Calculated properties

PBEsol on HSE06 geometries run on wurtzite AlN (space group P6₃mc), (B_Al + Hf_Al) complex, charge 0, spin 1/2, about C1 symmetry, nucleus: Al with 4 N at 1.85 to 1.90 Å, 3.26 Å from the atom with the most spin (remark: the isotropic part lacks core polarization) finished: isotropic component of the aluminum-27 hyperfine interaction = 54.3 MHz, ²⁷Al anisotropic hyperfine constant b (A∥ = a + 2b) = 2.11 MHz
PBEsol on HSE06 geometries run on α-Al2O3 (space group R-3c), Mg on Al's site next to Y on Al's site, charge +1, spin 1, about C1 symmetry, nucleus: Al with 6 O at 1.83 to 2.01 Å, 1.88 Å from the atom with the most spin (remark: the isotropic part lacks core polarization) finished: isotropic component of the aluminum-27 hyperfine interaction = -9.04 MHz, ²⁷Al anisotropic hyperfine constant b (A∥ = a + 2b) = 0.32 MHz